We ran DLPNO-CCSD(T)/CBS//B3LYP-D4 plus ωB97M-V/SMD solvation on Si-H bond oxidation by HO$_2$⁻ in water (Si cluster model Si(SiH$_3$)$_3$-H) (stepwise oxidation mechanism, 2 additional explicit waters, etchant concentration 1 mol/L) (remark: this method missed its lab check) and found that its Gibbs free energy of the reactant complex relative to the separated reactants at 25 °C is 33.4 kJ mol⁻¹, its activation free energy from the separated reactants to the first transition state (Si–O bond formation) at 25 °C is 40.9 kJ mol⁻¹, its Gibbs free energy change for forming the intermediate adduct from the separated reactants at 25 °C is 35.9 kJ mol⁻¹, its ΔG‡ of TS2 for H transfer with O–H formation, Si–H cleavage and O–O cleavage at 25 °C, measured from the separated reactants is 83.5 kJ mol⁻¹ and its G(product complex) − G(separated reactants) at 25 °C is -415.5 kJ mol⁻¹.
When aqueous Ge-Se scission with H$_3$PO$_4$ as the etching species (GeH$_2$(OH)-SeGeH$_3$ cluster for GeSe) (3 additional explicit water molecules, 1 M etchant, direct pathway without adduct formation) is calculated with ωB97M-V/C-PCM//B3LYP-D4 (remark: this method missed its lab check), the Gibbs free energy of the reactant complex relative to the separated reactants at 25 °C is 19.8 kJ mol⁻¹ and the G(product complex) − G(separated reactants) at 25 °C is 42.2 kJ mol⁻¹.
When the aqueous cleavage of the Sn-O bond of Sn(OH)3-OZn(OH)(H2O)2 (a cluster model of an oxide of In, Ga, Zn or Sn, such as IGZO or ITO) by HF with H3O⁺ (3 further explicit waters, etchant at 1 mol/L, its parts already together, a path on which the metal first binds the new group) is calculated with LC-ωPBE-D3(BJ)/SMD//B3LYP-D4 (remark: this method missed its lab check; includes the metal's uptake of water; the metal may hold too few waters; forms with a further bridge, which can be much lower, were left out), the Gibbs free energy of the reactant complex relative to the separated reactants at 25 °C is -152.6 kJ mol⁻¹.
When the wet-etch step in which aqueous OH⁻ breaks the Si-Ge bond of the SiGe cluster model Si(OH)$_2$F-GeH$_3$ (3 additional explicit water molecules, 1 M etchant, associative mechanism) is calculated with PBE0-D3(BJ)/SMD//B3LYP-D4 (remark: this method missed its lab check), the Gibbs free energy of the reactant complex relative to the separated reactants at 25 °C is -25.0 kJ mol⁻¹, the activation free energy from the separated reactants to the first transition state (Si–O bond formation) at 25 °C is 29.7 kJ mol⁻¹, the Gibbs free energy of the first intermediate (adduct) relative to the separated reactants at 25 °C is -15.8 kJ mol⁻¹, the Gibbs free energy of TS2 (Si–Ge bond cleavage) relative to the separated reactants at 25 °C is -10.9 kJ mol⁻¹, the Gibbs free energy of the second intermediate (bond cleaved, new group on the central atom) relative to the separated reactants at 25 °C is -44.8 kJ mol⁻¹ and the Gibbs free energy of TS3 (H transfer) relative to the separated reactants at 25 °C is -30.5 kJ mol⁻¹.
We ran ωB97M-V/C-PCM//B3LYP-D4 on the aqueous cleavage of the Al-O bond of AlCl2(H2O)-OAl(OH)2(H2O) (a cluster model of Al2O3) by H3PO4 (3 further explicit waters, etchant at 1 mol/L, a path on which the metal first binds the new group) (remark: this method missed its lab check; includes the metal's uptake of water; the metal may hold too few waters; forms with a further bridge, which can be much lower, were left out) and found that its Gibbs free energy of the reactant complex relative to the separated reactants at 25 °C is -56.9 kJ mol⁻¹, its activation free energy from the separated reactants to the first transition state (Al–O bond formation) at 25 °C is -31.4 kJ mol⁻¹, its Gibbs free energy change from the separated reactants to the bond-intact intermediate bearing a new non-water ligand on the metal center at 25 °C is -71.3 kJ mol⁻¹, its Gibbs free energy of TS2 (Al–O bond cleavage) relative to the separated reactants at 25 °C is -24.0 kJ mol⁻¹ and its G(product complex) − G(separated reactants) at 25 °C is -50.8 kJ mol⁻¹.
We ran ωB97M-V/C-PCM//B3LYP-D4 on the aqueous cleavage of the Si-O bond of Si(CH3)(OH)2-OSiH3 (a cluster model of a low-k organosilicate) by HF2⁻ (2 further explicit waters, etchant at 1 mol/L, associative path) (remark: this method missed its lab check) and found that its Gibbs free energy of the reactant complex relative to the separated reactants at 25 °C is 11.5 kJ mol⁻¹, its activation free energy from the separated reactants to the first transition state (Si–F bond formation) at 25 °C is 57.4 kJ mol⁻¹, its Gibbs free energy change for forming the intermediate adduct from the separated reactants at 25 °C is 39.5 kJ mol⁻¹, its free energy of the second transition state (Si–O bond breaking and hydrogen transfer) with respect to the isolated reactants at 25 °C is 50.3 kJ mol⁻¹ and its G(product complex) − G(separated reactants) at 25 °C is 10.4 kJ mol⁻¹.
We ran PBE0-D3(BJ)/SMD//B3LYP-D4 on Sn-O bond breaking by HF(aq) plus H$_3$O⁺(aq) in SnO$_2$ modeled as a Sn(OH)$_3$-OSn(OH)$_3$ cluster (pathway with the new ligand coordinating to the metal first, 3 additional explicit waters, preformed etchant complex at 1 mol/L) (remark: this method missed its lab check; includes the metal's uptake of water; the metal may hold too few waters; forms with a further bridge, which can be much lower, were left out) and found that its Gibbs free energy of the reactant complex relative to the separated reactants at 25 °C is -94.1 kJ mol⁻¹, its G$_{rel}$ of the 1st TS (Sn–F formation with 2-fold H transfer, 25 °C, separated reactants as reference) is -60.6 kJ mol⁻¹ and its G(product complex) − G(separated reactants) at 25 °C is -107.1 kJ mol⁻¹.
When the aqueous cleavage of the Ge-O bond of Ge(GeH3)(OH)2-OGeH3 (a cluster model of germanium's native oxide) by HCl (3 further explicit waters, etchant at 1 mol/L, its parts already together, associative path) is calculated with r2SCAN-D4/SMD//B3LYP-D4 (remark: this method missed its lab check), the Gibbs free energy of the reactant complex relative to the separated reactants at 25 °C is 4.2 kJ mol⁻¹, the first transition-state free energy with respect to infinitely separated reactants (germanium–chlorine bond formation and hydrogen transfer, 25 °C) is 20.1 kJ mol⁻¹, the Gibbs free energy change for forming the intermediate adduct from the separated reactants at 25 °C is 16.8 kJ mol⁻¹, the Gibbs free energy of TS2 (Ge–O bond cleavage) relative to the separated reactants at 25 °C is 24.5 kJ mol⁻¹ and the G(product complex) − G(separated reactants) at 25 °C is 13.8 kJ mol⁻¹.
We ran r2SCAN-D4/SMD//B3LYP-D4 on the Sn-O hydrolysis step in acidic wet etching of SnO$_2$ (modeled by the Sn(OH)$_3$-OSn(OH)$_3$ cluster) with aqueous H$_3$O⁺ (reactants plus 6 explicit H2O, etchant conc. 1 M, hydrolysis route) (remark: this method missed its lab check; includes the metal's uptake of water; the metal may hold too few waters; forms with a further bridge, which can be much lower, were left out) and found that its Gibbs free energy of the reactant complex relative to the separated reactants at 25 °C is -140.3 kJ mol⁻¹, its Gibbs energy of the transition state relative to the separated reactants (Sn-O breaks and 2 H transfers, 25 °C) is -89.9 kJ/mol and its G(product complex) − G(separated reactants) at 25 °C is -113.6 kJ mol⁻¹.
We ran LC-ωPBE-D3(BJ)/SMD//B3LYP-D4 on the aqueous cleavage of the Ge-Ge bond of Ge(GeH3)(OH)F-GeH3 (a cluster model of germanium) by OH⁻ (3 further explicit waters, etchant at 1 mol/L, associative path) (remark: this method missed its lab check) and found that its Gibbs free energy of the reactant complex relative to the separated reactants at 25 °C is 5.7 kJ mol⁻¹, its first transition-state free energy with respect to infinitely separated reactants (germanium–oxygen bond formation and hydrogen transfer, 25 °C) is 28.3 kJ mol⁻¹, its Gibbs free energy of the first intermediate (adduct) relative to the separated reactants at 25 °C is -7.5 kJ mol⁻¹, its ΔG(TS2, Ge–Ge cleavage) vs. separated reactants at 25 °C is 69.4 kJ mol⁻¹, its Gibbs free energy of the second intermediate (bond cleaved, new group on the central atom) relative to the separated reactants at 25 °C is 62.3 kJ mol⁻¹ and its Gibbs free energy of TS3 (H transfer) relative to the separated reactants at 25 °C is 77.5 kJ mol⁻¹.
When the aqueous cleavage of the Si-H bond of Si(OH)3-H by NH2O⁻ (3 further explicit waters, etchant at 1 mol/L, associative path) is calculated with DLPNO-CCSD(T)/CBS//B3LYP-D4 plus ωB97M-V/SMD solvation (remark: this method missed its lab check), the Gibbs free energy of the reactant complex relative to the separated reactants at 25 °C is -29.1 kJ mol⁻¹, the activation free energy from the separated reactants to the first transition state (Si–O bond formation) at 25 °C is 12.0 kJ mol⁻¹, the Gibbs free energy of the first intermediate (adduct) relative to the separated reactants at 25 °C is -3.5 kJ mol⁻¹, the Gibbs free energy of TS2 (Si–H bond cleavage) relative to the separated reactants at 25 °C is 46.2 kJ mol⁻¹, the Gibbs free energy of the second intermediate (bond cleaved, new group on the central atom) relative to the separated reactants at 25 °C is 19.9 kJ mol⁻¹ and the G(product complex) − G(separated reactants) at 25 °C is -97.7 kJ mol⁻¹.
We ran ωB97M-V/SMD//B3LYP-D4 on the aqueous cleavage of the Si-O bond of Si(CH$_2$Cl)(CH$_3$)$_2$-OSiH$_3$ (a cluster model of a silylated oxide or low-k film) by F⁻ (3 additional explicit water molecules, 1 M etchant, associative mechanism) (remark: this method missed its lab check) and found that its Gibbs free energy of the reactant complex relative to the separated reactants at 25 °C is 35.3 kJ mol⁻¹, its activation free energy from the separated reactants to the first transition state (Si–F bond formation) at 25 °C is 80.3 kJ mol⁻¹, its Gibbs free energy change for forming the intermediate adduct from the separated reactants at 25 °C is 66.2 kJ mol⁻¹, its Gibbs free energy of TS2 (Si–O bond cleavage) relative to the separated reactants at 25 °C is 80.5 kJ mol⁻¹ and its G(product complex) − G(separated reactants) at 25 °C is 67.1 kJ mol⁻¹.
When the aqueous cleavage of the Ga-Sb bond of Ga(OH)2(H2O)-SbH2 (a cluster model of GaSb) by HBr (3 further explicit waters, etchant at 1 mol/L, its parts already together, a path on which the metal first binds the new group) is calculated with ωB97M-V/C-PCM//B3LYP-D4 (remark: this method missed its lab check; includes the metal's uptake of water; the metal may hold too few waters), the Gibbs free energy of the reactant complex relative to the separated reactants at 25 °C is -40.2 kJ mol⁻¹, the activation free energy from the separated reactants to the first transition state (Ga–Br bond formation) at 25 °C is -22.1 kJ mol⁻¹, the Gibbs free energy of the first intermediate (bond intact, new non-water ligand on the metal) relative to the separated reactants at 25 °C is -59.2 kJ mol⁻¹, the free energy of the hydrogen-transfer transition state TS2 with respect to the isolated reactants at 25 °C is 60.3 kJ mol⁻¹, the Gibbs free energy of the second intermediate (bond intact, new non-water ligand on the metal) relative to the separated reactants at 25 °C is 34.7 kJ mol⁻¹ and the relative Gibbs energy of TS3 (Ga-Sb scission, 25 °C, separated reactants = 0) is 23.2 kJ mol⁻¹.
When the oxidation of the Si–Ge bond in the SiGe cluster model SiH(OH)$_2$-GeH$_3$ by H$_2$SO$_5$ in aqueous solution (multi-step oxidation pathway, 3 extra explicit waters, 1 mol L⁻¹ pre-associated etchant) is calculated with ωB97M-V/SMD//B3LYP-D4 (remark: this method missed its lab check), the Gibbs free energy of the reactant complex relative to the separated reactants at 25 °C is 14.9 kJ mol⁻¹, the G$_{rel}$ of the 1st TS (Si–O formation with 2-fold H transfer, 25 °C, separated reactants as reference) is 50.3 kJ mol⁻¹, the Gibbs free energy of the first intermediate (adduct) relative to the separated reactants at 25 °C is 43.1 kJ mol⁻¹, the relative Gibbs energy of the adduct INT2 (25 °C, separated reactants as zero) is 40.1 kJ mol⁻¹, the Gibbs free energy of TS3 relative to separated reactants, Ge-O formation with Si-Ge and O-O cleavage and H transfer, at 25 °C is 79.7 kJ mol⁻¹ and the G(product complex) − G(separated reactants) at 25 °C is -472.2 kJ mol⁻¹.
When the aqueous cleavage of the Si-N bond of SiF3-NHSiH3 (a cluster model of silicon nitride) by H3PO4 (6 further explicit waters, etchant at 1 mol/L, associative path) is calculated with r2SCAN-D4/SMD//B3LYP-D4 (remark: this method missed its lab check), the Gibbs free energy of the reactant complex relative to the separated reactants at 25 °C is 24.6 kJ mol⁻¹, the activation free energy from the separated reactants to the first transition state (Si–O bond formation) at 25 °C is 31.2 kJ mol⁻¹, the Gibbs free energy of the first intermediate (adduct) relative to the separated reactants at 25 °C is 8.0 kJ mol⁻¹, the free energy of the hydrogen-transfer transition state TS2 with respect to the isolated reactants at 25 °C is 14.3 kJ mol⁻¹, the relative Gibbs energy of the adduct INT2 (25 °C, separated reactants as zero) is -3.0 kJ mol⁻¹ and the G$_{rel}$ of the 3rd TS (Si-O bond-forming step, T = 25 °C, zero at separated reactants) is 14.6 kJ mol⁻¹.
When the aqueous cleavage of the Zn-O bond of Zn(OH)(H2O)2-OSn(OH)3 (a cluster model of an oxide of In, Ga, Zn or Sn, such as IGZO or ITO) by F⁻ (3 extra explicit H2O, [etchant] = 1 M, incoming ligand coordinates to the metal first) is calculated with ωB97M-V/SMD//B3LYP-D4 (remark: this method missed its lab check; includes the metal's uptake of water; the metal may hold too few waters; forms with a further bridge, which can be much lower, were left out), the Gibbs free energy of the reactant complex relative to the separated reactants at 25 °C is -83.6 kJ mol⁻¹ and the activation free energy from the separated reactants to the first transition state (Zn–F bond formation) at 25 °C is -67.4 kJ mol⁻¹.
We ran ωB97M-V/C-PCM//B3LYP-D4 on the aqueous cleavage of the Ge-Ge bond of GeH3-GeH3 (a cluster model of germanium) by NH2O⁻ (3 additional explicit water molecules, 1 M etchant, direct pathway without adduct formation) (remark: this method missed its lab check) and found that its Gibbs free energy of the reactant complex relative to the separated reactants at 25 °C is 36.8 kJ mol⁻¹, its free energy at 25 °C of the bond-cleaved intermediate with a new group on the centre, relative to the isolated reactants is 69.0 kJ mol⁻¹, its G$_{rel}$ of the second TS (H transfer and Ge–O bond formation, 25 °C, zero at the isolated reactants) is 99.1 kJ mol⁻¹ and its G(product complex) − G(separated reactants) at 25 °C is 33.6 kJ mol⁻¹.
We ran PBE0-D3(BJ)/SMD//B3LYP-D4 on the cleavage of the Si–O bond in the Al silicate model cluster SiF$_3$-OAl(OH)$_2$(H$_2$O) by aqueous HF (3 additional explicit water molecules, 1 M etchant, associative mechanism) (remark: this method missed its lab check; includes the metal's uptake of water; the metal may hold too few waters; forms with a further bridge, which can be much lower, were left out) and found that its Gibbs free energy of the reactant complex relative to the separated reactants at 25 °C is -24.4 kJ mol⁻¹, its activation free energy from the separated reactants to the first transition state (Si–F bond formation) at 25 °C is 12.0 kJ mol⁻¹, its Gibbs free energy of the first intermediate (adduct) relative to the separated reactants at 25 °C is -11.1 kJ mol⁻¹, its free energy of the hydrogen-transfer transition state TS2 with respect to the isolated reactants at 25 °C is -8.9 kJ mol⁻¹, its relative Gibbs energy of the adduct INT2 (25 °C, separated reactants as zero) is -11.6 kJ mol⁻¹ and its G$_{rel}$ of the 3rd TS (Si-O bond-forming step, T = 25 °C, zero at separated reactants) is 21.1 kJ mol⁻¹.
When the aqueous cleavage of the Zn-O bond of Zn(OH)(H2O)2-OSn(OH)3 (a cluster model of an oxide of In, Ga, Zn or Sn, such as IGZO or ITO) by HF with H3O⁺ (3 further explicit waters, etchant at 1 mol/L, its parts already together, a path on which the metal first binds the new group) is calculated with r2SCAN-D4/SMD//B3LYP-D4 (remark: this method missed its lab check; includes the metal's uptake of water; the metal may hold too few waters; forms with a further bridge, which can be much lower, were left out), the Gibbs free energy of the reactant complex relative to the separated reactants at 25 °C is -158.0 kJ mol⁻¹, the activation free energy from the separated reactants to the first transition state (Zn–F bond formation) at 25 °C is -148.0 kJ mol⁻¹, the Gibbs free energy of the first intermediate (bond intact, new non-water ligand on the metal) relative to the separated reactants at 25 °C is -163.9 kJ mol⁻¹, the free energy of the hydrogen-transfer transition state TS2 with respect to the isolated reactants at 25 °C is -125.7 kJ mol⁻¹, the Gibbs free energy of the second intermediate (bond intact, new non-water ligand on the metal) relative to the separated reactants at 25 °C is -137.9 kJ mol⁻¹ and the relative Gibbs energy of TS3 (Zn-O scission, 25 °C, separated reactants = 0) is -128.5 kJ mol⁻¹.
We ran r2SCAN-D4/SMD//B3LYP-D4 on aqueous Si-O scission with F⁻ as the etching species (Si(OH)$_2$F-OSi(OH)$_3$ cluster for SiO$_2$) (no further explicit waters, etchant at 1 mol/L, associative path) (remark: this method missed its lab check; with so few waters the separated reactants lie too high, so the etchant seems too reactive) and found that its Gibbs free energy of the reactant complex relative to the separated reactants at 25 °C is -82.6 kJ mol⁻¹, its activation free energy from the separated reactants to the first transition state (Si–F bond formation) at 25 °C is -68.1 kJ mol⁻¹, its Gibbs free energy change for forming the intermediate adduct from the separated reactants at 25 °C is -88.5 kJ mol⁻¹, its free energy of the second transition state (Si–O bond breaking and hydrogen transfer) with respect to the isolated reactants at 25 °C is -24.0 kJ mol⁻¹ and its G(product complex) − G(separated reactants) at 25 °C is -63.3 kJ mol⁻¹.
When the aqueous cleavage of the Si-O bond of SiF3-OSi(OH)3 (a cluster model of SiO2) by OH⁻ (2 further explicit waters, etchant at 1 mol/L, associative path) is calculated with r2SCAN-D4/SMD//B3LYP-D4 (remark: this method missed its lab check), the Gibbs free energy of the reactant complex relative to the separated reactants at 25 °C is -37.0 kJ mol⁻¹, the first transition-state free energy with respect to infinitely separated reactants (silicon–oxygen bond formation and hydrogen transfer, 25 °C) is -25.9 kJ mol⁻¹, the Gibbs free energy of the first intermediate (adduct) relative to the separated reactants at 25 °C is -97.5 kJ mol⁻¹, the relative Gibbs energy of the adduct INT2 (25 °C, separated reactants as zero) is -59.8 kJ mol⁻¹, the free-energy change from the separated reactants to the third transition state at 25 °C (breaking of the Si-O bond and transfer of 2 H) is -33.1 kJ mol⁻¹ and the G(product complex) − G(separated reactants) at 25 °C is -92.2 kJ mol⁻¹.
We ran r2SCAN-D4/SMD//B3LYP-D4 on the aqueous cleavage of the Si-N bond of SiF3-N(CH3)2 (a cluster model of SiCN) by HF2⁻ (3 further explicit waters, etchant at 1 mol/L, associative path) (remark: this method missed its lab check) and found that its Gibbs free energy of the reactant complex relative to the separated reactants at 25 °C is 28.8 kJ mol⁻¹, its first transition-state free energy with respect to infinitely separated reactants (silicon–fluorine bond formation and hydrogen transfer, 25 °C) is 33.5 kJ mol⁻¹, its Gibbs free energy of the first intermediate (adduct) relative to the separated reactants at 25 °C is -13.6 kJ mol⁻¹, its relative Gibbs energy of TS2 (2 H transfers, 25 °C, separated reactants = 0) is -12.4 kJ mol⁻¹, its relative Gibbs energy of the adduct INT2 (25 °C, separated reactants as zero) is -64.4 kJ mol⁻¹ and its G$_{rel}$ of the 3rd TS (Si-F bond-forming step, T = 25 °C, zero at separated reactants) is -49.9 kJ mol⁻¹.
When the aqueous cleavage of the Ti-N bond of TiF3-NH2 (a cluster model of the oxidised surface of a nitride of Ti) by acid hydrolysis with H3O⁺ (3 further explicit waters, etchant at 1 mol/L, hydrolysis) is calculated with LC-ωPBE-D3(BJ)/SMD//B3LYP-D4 (remark: this method missed its lab check; includes the metal's uptake of water; the metal may hold too few waters), the Gibbs free energy of the reactant complex relative to the separated reactants at 25 °C is -88.5 kJ mol⁻¹, the G(TS) − ΣG(isolated reactants) for Ti–N bond cleavage at 25 °C is -20.2 kJ mol⁻¹ and the G(product complex) − G(separated reactants) at 25 °C is -117.7 kJ mol⁻¹.
When the aqueous cleavage of the B-O bond of B(OH)F-OSi(OH)3 (a cluster model of borosilicate glass) by F⁻ with NH4⁺ (3 additional explicit water molecules, 1 M preassociated etchant, associative pathway) is calculated with ωB97M-V/SMD//B3LYP-D4 (remark: this method missed its lab check), the Gibbs free energy of the reactant complex relative to the separated reactants at 25 °C is 11.6 kJ mol⁻¹, the Gibbs free energy of the first intermediate (adduct) relative to the separated reactants at 25 °C is -30.4 kJ mol⁻¹, the relative Gibbs energy of the adduct INT2 (25 °C, separated reactants as zero) is 30.6 kJ mol⁻¹ and the G(product complex) − G(separated reactants) at 25 °C is -20.9 kJ mol⁻¹.
We ran LC-ωPBE-D3(BJ)/SMD//B3LYP-D4 on aqueous In-O scission with HCl as the etching species (In(OH)F(H$_2$O)-OIn(OH)$_2$(H$_2$O) cluster for In$_2$O$_3$) (pathway with the new ligand coordinating to the metal first, 3 additional explicit waters, preformed etchant complex at 1 mol/L) (remark: this method missed its lab check; includes the metal's uptake of water; the metal may hold too few waters; forms with a further bridge, which can be much lower, were left out) and found that its Gibbs free energy of the reactant complex relative to the separated reactants at 25 °C is -102.6 kJ mol⁻¹, its activation free energy from the separated reactants to the first transition state (In–Cl bond formation) at 25 °C is -74.7 kJ mol⁻¹, its Gibbs free energy change from the separated reactants to the bond-intact intermediate bearing a new non-water ligand on the metal center at 25 °C is -124.5 kJ mol⁻¹, its Gibbs free energy of TS2 (In–O bond cleavage) relative to the separated reactants at 25 °C is -87.9 kJ mol⁻¹ and its G(product complex) − G(separated reactants) at 25 °C is -97.4 kJ mol⁻¹.
When aqueous hydrolysis of the silicon–nitrogen bond by H2O in silicon nitride modeled as the Si(OH)$_3$-NHSiH$_3$ cluster (1 extra explicit H2O, pure water, associative mechanism) is calculated with ωB97M-V/C-PCM//B3LYP-D4 (remark: this method missed its lab check), the Gibbs free energy of the reactant complex relative to the separated reactants at 25 °C is 13.6 kJ mol⁻¹, the G$_{rel}$ of the 1st TS (Si–O formation with 2-fold H transfer, 25 °C, separated reactants as reference) is 102.5 kJ mol⁻¹, the Gibbs free energy change for forming the intermediate adduct from the separated reactants at 25 °C is 23.8 kJ mol⁻¹ and the G(product complex) − G(separated reactants) at 25 °C is -14.9 kJ mol⁻¹.
We ran DLPNO-CCSD(T)/CBS//B3LYP-D4 plus ωB97M-V/SMD solvation on the aqueous cleavage of the Si-O bond of SiH2(GeH3)-OH (a cluster model of SiGe) by F⁻ (3 further explicit waters, etchant at 1 mol/L, associative path) (remark: this method missed its lab check) and found that its Gibbs free energy of the reactant complex relative to the separated reactants at 25 °C is 22.9 kJ mol⁻¹ and its Gibbs free energy change for forming the intermediate adduct from the separated reactants at 25 °C is 36.5 kJ mol⁻¹.
We ran LC-ωPBE-D3(BJ)/SMD//B3LYP-D4 on the wet-etch step in which aqueous OH⁻ breaks the Ti-O bond of the TiO$_2$ cluster model Ti(OH)$_3$-OTi(OH)$_3$ (reactants plus 6 explicit H2O, etchant conc. 1 M, hydrolysis route) (remark: this method missed its lab check; includes the metal's uptake of water; the metal may hold too few waters; forms with a further bridge, which can be much lower, were left out) and found that its Gibbs free energy of the reactant complex relative to the separated reactants at 25 °C is -48.2 kJ mol⁻¹, its G(TS) − ΣG(isolated reactants) for Ti–O bond cleavage at 25 °C is -9.7 kJ mol⁻¹ and its G(product complex) − G(separated reactants) at 25 °C is -22.9 kJ mol⁻¹.
When aqueous Si-N scission with HF as the etching species (SiF$_3$-N(CH$_3$)$_2$ cluster for SiCN) (3 additional explicit water molecules, 1 M etchant, associative mechanism) is calculated with ωB97M-V/C-PCM//B3LYP-D4 (remark: this method missed its lab check), the Gibbs free energy of the reactant complex relative to the separated reactants at 25 °C is 36.0 kJ mol⁻¹, the first transition-state free energy with respect to infinitely separated reactants (silicon–fluorine bond formation and hydrogen transfer, 25 °C) is 52.9 kJ mol⁻¹, the Gibbs free energy of the first intermediate (adduct) relative to the separated reactants at 25 °C is 28.0 kJ mol⁻¹, the relative Gibbs energy of the adduct INT2 (25 °C, separated reactants as zero) is -62.6 kJ mol⁻¹, the G$_{rel}$ of the 3rd TS (Si-O bond-forming step, T = 25 °C, zero at separated reactants) is -50.3 kJ mol⁻¹ and the ΔG(INT3, adduct) vs. separated reactants at 25 °C is -78.4 kJ mol⁻¹.
When the attack of two HF on the Si-C bond of SiF$_3$-CH$_2$SiH$_3$ (cluster model for SiC or SiCO) in water (3 additional explicit water molecules, 1 M preassociated etchant, associative pathway) is calculated with DLPNO-CCSD(T)/CBS//B3LYP-D4 plus ωB97M-V/SMD solvation (remark: this method missed its lab check), the Gibbs free energy of the reactant complex relative to the separated reactants at 25 °C is 32.5 kJ mol⁻¹, the first transition-state free energy with respect to infinitely separated reactants (silicon–fluorine bond formation and hydrogen transfer, 25 °C) is 53.3 kJ mol⁻¹, the Gibbs free energy change for forming the intermediate adduct from the separated reactants at 25 °C is 38.9 kJ mol⁻¹, the G(TS2) − G(separated reactants), Si–F forming, Si–C breaking, H transfer, 25 °C is 153.0 kJ mol⁻¹ and the G(product complex) − G(separated reactants) at 25 °C is -81.8 kJ mol⁻¹.
We ran ωB97M-V/C-PCM//B3LYP-D4 on aqueous Hf-O scission with H$_3$PO$_4$ as the etching species (HfF$_3$-OHf(OH)$_3$ cluster for HfO$_2$) (3 extra explicit H2O, [etchant] = 1 M, incoming ligand coordinates to the metal first) (remark: this method missed its lab check; includes the metal's uptake of water; the metal may hold too few waters; forms with a further bridge, which can be much lower, were left out) and found that its Gibbs free energy of the reactant complex relative to the separated reactants at 25 °C is -136.8 kJ mol⁻¹, its Gibbs free energy of the first intermediate (bond intact, new non-water ligand on the metal) relative to the separated reactants at 25 °C is -194.3 kJ mol⁻¹, its free energy of the hydrogen-transfer transition state TS2 with respect to the isolated reactants at 25 °C is -170.4 kJ mol⁻¹, its Gibbs free energy of the second intermediate (bond intact, new non-water ligand on the metal) relative to the separated reactants at 25 °C is -194.2 kJ mol⁻¹, its relative Gibbs energy of TS3 (Hf-O scission, 25 °C, separated reactants = 0) is -132.2 kJ mol⁻¹ and its G(product complex) − G(separated reactants) at 25 °C is -156.3 kJ mol⁻¹.
When the aqueous cleavage of the Si-Si bond of Si(OH)-Si at a corner of a ten-atom cage cut from silicon and capped with H, as on a (111) face (a cluster model of silicon) by acid hydrolysis with H3O⁺ (3 further explicit waters, etchant at 1 mol/L, direct path with no adduct) is calculated with ωB97M-V/C-PCM//B3LYP-D4 (remark: this method missed its lab check; probably too high, as the hydronium must stay beside the bond), the Gibbs free energy of the reactant complex relative to the separated reactants at 25 °C is 33.7 kJ mol⁻¹, the relative free energy of the TS (Si-O formation, Si-Si cleavage and 3 H transfers, separated reactants = 0, 25 °C) is 176.5 kJ mol⁻¹ and the G(product complex) − G(separated reactants) at 25 °C is -27.2 kJ mol⁻¹.